{"formula": "polar orthorhombic ZrO2 whose cation sites are 6.25% Y and 3.12% Ge, with 1.56% of the O sites vacant to compensate", "case": "stress-free, single Zr29Y2GeO63 special quasirandom structure, collective polarization reversal through the Pbcm intermediate with oxygen crossing the cation planes", "xc": "r²SCAN", "remark": "the same calculation in r2SCAN+rVV10 missed its lab check; real films switch at far lower fields", "ideal coercive field from the steepest point of the switching energy profile, forward [MV/cm]": 18.8, "intrinsic coercive field from the maximum slope of the switching path, backward [MV/cm]": 16.1}
{"formula": "sinoite (disilicon dinitride oxide)", "case": "N vacancy, charge -2, spin 1/2, about C1 symmetry, nucleus: Si with 1 O at 1.69 Å, 2 N at 1.77 to 1.80 Å and 1 Si at 2.37 Å, 2.37 Å from the atom with the most spin", "xc": "PBEsol on HSE06 geometries", "remark": "the isotropic part lacks core polarization", "²⁹Si isotropic hyperfine coupling constant [MHz]": -65.2, "²⁹Si anisotropic HFCC A_aniso (A∥ = A_iso + 2A_aniso) [MHz]": -12.0}
{"formula": "*HCHO → *CH2 + *O over W(110)", "xc": "harmonic transition-state theory on optB88-vdW//rev-vdW-DF2", "remark": "the same calculation in rev-vdW-DF2 missed its lab check on barriers", "200 °C forward rate constant, log10(k/s⁻¹)": 10.4, "300 °C forward rate constant, log10(k/s⁻¹)": 10.9, "400 °C forward rate constant, log10(k/s⁻¹)": 11.3, "lg(k_rev/s⁻¹) at 300 °C, site-normalised, unit coverages": -4.6, "log10 γ at 300 °C, γ = reaction probability per gas-surface collision": 0.0}
{"formula": "WOF4 adsorbate on the clean (111) surface of copper", "case": "undissociated, 1.14 molecules/nm²", "xc": "r2SCAN+rVV10", "remark": "this method missed its lab check", "adsorption energy (negative if bound) [eV]": -0.57}
{"formula": "brookite TiO2 with 4 La for Ti and 2 O vacancies in 8 formula units", "case": "most favorable arrangement found, no external stress", "xc": "r2SCAN+rVV10", "remark": "this method missed its lab check; the rutile cell is probably only metastable; the rutile cell is partly reconstructed; the brookite cell is probably only metastable; the brookite cell is partly reconstructed; these methods wrongly put other TiO2 phases below rutile; the brookite cell's phonons weren't tested", "E_rel (rutile reference) [meV per formula unit]": -47.5}
{"formula": "hydroxylated monoclinic HfO2(-111), with 2.3 terminal OH and 2.3 bridging OH per nm²", "case": "O atom (bonded to H and C, and to Hf of the surface; donating an H bond to O) of intact adsorbed CF3COOH, coverage 0.76 per nm²", "xc": "r2SCAN on r2SCAN+rVV10 geometries", "remark": "at best metastable, as a reacted form is lower; a bond of the surface opens", "ground-state partial charge on O from Bader analysis [e]": -1.22, "final-state Bader charge of O, including the core-hole charge [e]": -0.75, "Bader electrons gained by the adsorbate upon core-hole creation (overestimates the charge transfer)": 0.30}
{"formula": "diamond-cubic germanium", "sg": "Fd-3m", "case": "vacancy next to a vacancy, at the measured lattice, charge -2, spin 1, about C2h symmetry, nucleus: Ge with 4 Ge at 2.45 to 2.49 Å, 2.49 Å from the atom with the most spin, mean of 4 alike", "xc": "PBEsol on HSE06 geometries", "remark": "the ground state is unsure; probably depends on the cell's size; the isotropic part lacks core polarization", "⁷³Ge Fermi contact hyperfine interaction [MHz]": -3.18, "anisotropic ⁷³Ge hyperfine coupling constant b (A∥ = a + 2b) [MHz]": -0.32}
{"formula": "Pt(MeCp)Me3 adsorbed on 4H-SiC(0001), with one OH on each top Si atom", "case": "undissociated, 1.02 molecules/nm²", "xc": "RPBE-D3//r2SCAN+rVV10", "remark": "not checked against measurements; an idealized termination", "adsorption energy (negative if bound) [eV]": -0.61}
{"formula": "bond cleavage in CH3N* yielding CH2N* and H* on the Mo/N-terminated (001) facet of β-phase Mo2N", "xc": "harmonic transition-state theory on rev-vdW-DF2", "remark": "this method missed its lab check on barriers", "200 °C forward rate constant, log10(k/s⁻¹)": 8.2, "300 °C forward rate constant, log10(k/s⁻¹)": 8.8, "400 °C forward rate constant, log10(k/s⁻¹)": 9.3, "lg(k_rev/s⁻¹) at 300 °C, site-normalised, unit coverages": 6.7}
{"formula": "Zn2Sc", "sg": "P63/mmc", "case": "structure optimized with r2SCAN", "xc": "HSE", "average carrier speed at the Fermi level [×10⁵ m/s]": 3.76}
{"formula": "monoclinic zirconium(IV) oxide", "case": "W at an interstitial site, most stable configuration on the diffusion path", "xc": "HSE", "remark": "a rival form or path lies close; not checked against measurements", "relaxation volume in charge state +2 with the Fermi level at the valence band maximum [Å³]": 14.0, "defect relaxation volume in charge state +2 at EF = E_CBM [Å³]": 12.9}
{"formula": "Si-rich a-SiN:H with 13 at.% H (Si52N56H16 model)", "case": "reaction Si-N + NH3 → Si-NH2 + H-N of one molecule with one Si-N bond, attack at Si bearing 1 H and 3 N, one 1.71 Å bond chosen as representative, leaving N attached to 3 Si with its other bonds 115° and 118° from it", "xc": "r2SCAN+rVV10", "remark": "this method missed its lab check on reaction energies; the glass is a bond-switching model; other bonds change too; the attacked bond doesn't fully break; includes a lasting rearrangement of the glass", "reaction free energy ΔG (T = 25 °C, p = 1 bar for each gas) [eV]": 2.14, "reaction free energy ΔG (T = 400 °C, p = 1 bar for each gas) [eV]": 2.78, "reaction free energy ΔG (T = 900 °C, p = 1 bar for each gas) [eV]": 3.61}
{"formula": "Hf2S (dihafnium sulfide)", "sg": "P63/mmc", "case": "structure optimized with r2SCAN", "xc": "r²SCAN", "resistivity–mean free path product for transport along a, constant-λ approximation [×10⁻¹⁶ Ω m²]": 23.9, "ρλ along the c axis at constant λ [×10⁻¹⁶ Ω m²]": 26.5, "constant-mean-free-path ρλ (harmonic mean over the three principal axes) [×10⁻¹⁶ Ω m²]": 24.7}
{"formula": "OH-terminated SiO2(101) (α-cristobalite, single silanols, 4.9 OH nm⁻²)", "case": "etch step (*O)2SnF2 + HF(g) → (*O)SnF3···*OH (HF adding across the Sn-O back bond; once the site has reacted with 1 HF; Sn in place of the reacting Si atom; the site also has a dative bond to *OH), 1.63 nm² supercell", "xc": "r2SCAN+rVV10", "remark": "this method missed its lab check on barriers", "activation barrier relative to the adsorbed reactants [eV]": 0.22, "TS energy relative to isolated reactants [eV]": -0.44, "activation energy of the reverse reaction [eV]": 0.37}
{"formula": "NbAl3 (niobium trialuminide)", "sg": "I4/mmm", "case": "one O atom captured by the Nb monovacancy, nearest neighbors of O: 4 Al", "xc": "r²SCAN", "remark": "not checked against measurements", "binding energy Eb between the vacancy and the O interstitial (zero-point vibrations omitted, positive if binding is favourable) [eV]": 1.97, "ZPE-corrected binding energy of interstitial oxygen to the vacancy (positive for attraction) [eV]": 1.97}
{"formula": "the aqueous equilibrium [Fe(H2O)6]³⁺ + NO2⁻ ⇌ [Fe(NO2)(H2O)5]²⁺ + H2O", "case": "ligand, in any protonation state: nitrite", "xc": "r2SCAN-D4/SMD//B3LYP-D4 with 12 explicit outer waters", "remark": "the same calculation in ωB97M-V/SMD missed its lab check; the method's mean absolute error on like measurements is 1.9 log units", "binding constant expressed as log10 K at 25 °C": 1.5}